Calculated properties

DFT-r2SCAN run on cobalt nickel indium antimonide (CoNi2InSb) in P-6m2, #187, (11-20) surface, film 8.2 angstroms in thickness finished: average nearest-neighbor distance ⟨dNN⟩ = 2.478 angstrom, film thickness measured between the outermost atomic centers = 6.660 angstrom, min. internuclear distance = 2.398 angstrom
r2SCAN+rVV10 run on titanium platinum nickel silicide (Ti3Pt2NiSi3) in P3m1, #156, (11-20) surface, film 8.1 angstroms in thickness finished: surface energy = 2.54 J m-2
r2SCAN+rVV10 run on magnesium tin antimonide (Mg4SnSb) in P4/mmm, #123, neutral C at an interstitial site, cell size N_atoms = 48 finished: D(E) averaged from about 0.4 eV below to about 0.4 eV above EF = 0.330 states/eV per atom
DFT-PBEsol run on CaHfPd6 in P4/mmm finished: D(E) averaged from about 0.4 eV below to about 0.4 eV above EF = 0.620 states/eV per atom
DFT (LDA) run on aluminum gallium nitride (AlGaN2) in P3m1, #156, (11-20) surface, film 7.9 angstroms in thickness finished: valence band maximum below the vacuum level = 5.97 eV
r2SCAN+SOC run on hafnium titanium indium carbide (Hf2TiInC) in P2/m, #10 finished: D(E) averaged from about 0.4 eV below to about 0.4 eV above EF = 0.635 states/eV per atom
DFT (LDA) run on barium ruthenium arsenide (BaRu2As2), (101)-oriented film, ≈8-Å-thick layer, indices in the ordered crystal's lattice basis finished: WF = 4.42 eV
OFR2 run on strontium tantalum titanium oxide (Sr3Ta2TiO9) in P-3m1, #164, O-site N (next to 2 Ta), 3.7% N doping finished: D(E) averaged from about 0.4 eV below to about 0.4 eV above EF = 0.215 states/eV per atom
optPBE-vdW run on barium gold oxide (Ba2AuO4) in I4/mmm, #139, (001) surface, film 6.4 angstroms in thickness finished: WF = 3.39 eV
DFT-r2SCAN run on CuPS3 in P42/mnm, #136, P-site Sn, substituted fraction x = 1/8 finished: energy of substitution = 0.13 eV
DFT (LDA) run on Ti2CSb in P63/mmc, #194 finished: D(E) averaged from about 0.2 eV below to about 0.2 eV above EF = 0.702 states/eV per atom
r2SCAN+SOC run on Ba9LaAu4Bi2 in C2/m, far pair (remark: doubtful: it includes the strain energy of another functional's geometry) finished: E(pair) − E(isolated defects) = -0.057 eV